r2SCAN gives an In atom (bonded to 5 O; 3.95 Å from the defect) at an O vacancy holding one H (charge +1; as H on metal; the missing O was bonded to 3 In and 1 Ga; nearest metals In at 2.1 Å, In at 2.3 Å, In at 2.3 Å, Ga at 2.4 Å and Ga at 3.7 Å) in a-In–Ga–Zn–O with cation ratio In:Ga:Zn = 3:2:1 (remark: such values missed their lab check, which had only other elements; a learned potential made the glass) a C_Q(¹¹⁵In) of 90 MHz and an asymmetry parameter η of the electric field gradient tensor of 0.64. LAK on r2SCAN geometries gives an In atom (bonded to 5 O; 3.17 Å from the defect) at an O vacancy holding two H (charge +2; as one H on metal and a hydroxyl; the missing O was bonded to 3 In and 1 Zn; nearest metals In at 2.2 Å, In at 2.4 Å, Zn at 2.5 Å, In at 3.1 Å and In at 3.2 Å) in a-In–Ga–Zn–O with cation ratio In:Ga:Zn = 1:3:6 (remark: such values missed their lab check, which had only other elements; a learned potential made the glass) a C_Q(¹¹⁵In) of -130 MHz. LAK on r2SCAN geometries gives an In atom (bonded to 5 O; 3.32 Å from the defect) at interstitial H (charge +1; as a hydroxyl; nearest metals In at 2.6 Å, Ga at 2.7 Å, In at 2.7 Å, In at 2.9 Å and In at 3.0 Å) in amorphous In-Ga-Zn oxide (In:Ga:Zn = 3:1:1) (remark: such values missed their lab check, which had only other elements; a learned potential made the glass) a C_Q(¹¹⁵In) of 162 MHz. r2SCAN with semicore states predicts that an In atom (bonded to 6 O at 2.11 to 2.40 Å) in a-In–Ga–Zn–O with cation ratio In:Ga:Zn = 2:3:1 (sample 6, generated by quenching, no defect introduced) (remark: such values missed their lab check, which had only other elements; a learned potential made the glass) has a C_Q(¹¹⁵In) of 70 MHz. r2SCAN with semicore states gives an In atom (bonded to 5 O at 2.11 to 2.23 Å) in amorphous In-Ga-Zn oxide (In:Ga:Zn = 10:1:1) (defect-free, quenched sample 7) (remark: such values missed their lab check, which had only other elements; a learned potential made the glass) a C_Q(¹¹⁵In) of 360 MHz. LAK on r2SCAN geometries gives an In atom (bonded to 5 O; 3.62 Å from the defect) at interstitial H (charge +1; as a hydroxyl; nearest metals Ga at 2.4 Å, Ga at 2.5 Å, Ga at 2.5 Å, Ga at 2.6 Å and In at 3.2 Å) in non-crystalline In-Ga oxide of metal composition In:Ga = 1:1 (remark: such values missed their lab check, which had only other elements; a learned potential made the glass) a C_Q(¹¹⁵In) of 176 MHz. LAK on r2SCAN geometries predicts that an In atom (bonded to 4 O at 2.00 to 2.10 Å) (the lower in coupling of 2 such) in amorphous In-Ga-Zn oxide (In:Ga:Zn = 2:1:2) (defect-free, quenched sample 6) (remark: such values missed their lab check, which had only other elements; a learned potential made the glass) has a C_Q(¹¹⁵In) of -241 MHz. LAK on r2SCAN geometries predicts that an In atom (bonded to 6 O at 2.06 to 2.33 Å) in non-crystalline In-Zn oxide of metal composition In:Zn = 5:1 (sample 6, generated by quenching, no defect introduced) (remark: such values missed their lab check, which had only other elements; a learned potential made the glass) has a C_Q(¹¹⁵In) of 276 MHz. LAK on r2SCAN geometries gives an In atom (bonded to 6 O; 2.03 Å from the defect) at an O vacancy (charge +2; the missing O was bonded to 3 In and 1 Zn; nearest metals In at 2.0 Å, Zn at 2.4 Å, In at 2.5 Å, In at 2.6 Å and Zn at 3.2 Å) in amorphous In-Zn oxide (In:Zn = 2:1) (remark: such values missed their lab check, which had only other elements; a learned potential made the glass) a C_Q(¹¹⁵In) of -106 MHz. HSE06 on r2SCAN geometries predicts that an In atom (bonded to 6 O; 3.44 Å from the defect) at interstitial H (charge +1; as a hydroxyl; nearest metals Zn at 2.5 Å, Zn at 2.5 Å, In at 2.6 Å, Zn at 2.9 Å and Zn at 2.9 Å) in non-crystalline In-Zn oxide of metal composition In:Zn = 1:1 (remark: such values missed their lab check, which had only other elements; a learned potential made the glass) has a C_Q(¹¹⁵In) of -190 MHz. r2SCAN gives an In atom (bonded to 6 O; 3.06 Å from the defect) at interstitial H (charge -1; as a hydroxyl; nearest metals In at 2.4 Å, Ga at 2.4 Å, In at 2.6 Å, In at 2.6 Å and In at 3.1 Å) in amorphous In-Ga oxide (In:Ga = 2:1) (remark: such values missed their lab check, which had only other elements; a learned potential made the glass; metals trap two of the electrons, and in HSE06 such forms are almost never as stable as charge +1; includes a lasting rearrangement of the glass) a C_Q(¹¹⁵In) of 135 MHz and an asymmetry parameter η of the electric field gradient tensor of 0.72. r2SCAN with semicore states predicts that an In atom (bonded to 6 O at 2.09 to 2.26 Å) in non-crystalline In-Ga oxide of metal composition In:Ga = 1:2 (sample 6, generated by quenching, no defect introduced) (remark: such values missed their lab check, which had only other elements; a learned potential made the glass) has a C_Q(¹¹⁵In) of 170 MHz. HSE06 on r2SCAN geometries predicts that an In atom (bonded to 5 O; 3.52 Å from the defect) at an O vacancy with one H 4.4 Å away (charge -1; as H on metal; the missing O was bonded to 3 In; the metals nearest to the vacant site are In at 1.5 Å, In at 2.2 Å, Ga at 2.5 Å, In at 2.7 Å and In at 3.5 Å) in a-In–Ga–Zn–O with cation ratio In:Ga:Zn = 3:1:2 (remark: such values missed their lab check, which had only other elements; a learned potential made the glass; it may ionize in a larger cell; metals trap two of the electrons, and in HSE06 such forms are almost never as stable as charge +1; includes a lasting rearrangement of the glass) has a C_Q(¹¹⁵In) of -182 MHz. LAK on r2SCAN geometries predicts that an In atom (bonded to 5 O; 2.61 Å from the defect) at interstitial H (charge +1; as a hydroxyl; nearest metals Zn at 2.2 Å, In at 2.5 Å, Zn at 2.5 Å, In at 2.5 Å and In at 2.6 Å) in a-In–Ga–Zn–O with cation ratio In:Ga:Zn = 5:1:6 (remark: such values missed their lab check, which had only other elements; a learned potential made the glass; the sign means little, as η is near 1) has a C_Q(¹¹⁵In) of -176 MHz. r2SCAN with semicore states gives an In atom (bonded to 6 O at 2.07 to 2.37 Å) in non-crystalline In-Ga oxide of metal composition In:Ga = 3:1 (sample 7, generated by quenching, no defect introduced) (remark: such values missed their lab check, which had only other elements; a learned potential made the glass) a C_Q(¹¹⁵In) of -218 MHz. LAK on r2SCAN geometries predicts that an In atom (bonded to 5 O; 3.91 Å from the defect) at an O vacancy holding two H (charge +2; as one H on metal and a hydroxyl; the missing O was bonded to 1 In, 2 Ga and 1 Zn; nearest metals Ga at 1.7 Å, Zn at 2.0 Å, In at 2.2 Å, Ga at 2.9 Å and In at 3.8 Å) in a-In–Ga–Zn–O with cation ratio In:Ga:Zn = 2:1:1 (remark: such values missed their lab check, which had only other elements; a learned potential made the glass) has a C_Q(¹¹⁵In) of -207 MHz.